Computed values

r2SCAN+rVV10 gives the Fm-3m Al (100)/R-3c NdAlO3 (01-12) interface, coincidence cell 3 (remark: this method failed a lab check: work of separation) a work of separation of 1.66 J/m². r2SCAN+rVV10 gives the I4_1/amd Mo2N (001)/Pm-3m ScRh3 (100) interface a work of separation of 4.19 J/m², a shortest distance across of 2.21 Å and a contact potential of -1.26 eV. r2SCAN+rVV10 predicts that the P4mm BaTiO3 (100)/Pm-3m SrTiO3 (100) interface has a work of separation of 2.75 J/m² and a shortest distance across of 2.02 Å. r2SCAN+rVV10 predicts that the Fm-3m TbTe (100)/Fm-3m Cu (100) interface, coincidence cell 3 has a work of separation of 1.84 J/m², a shortest distance across of 2.61 Å and a contact potential of -1.61 eV.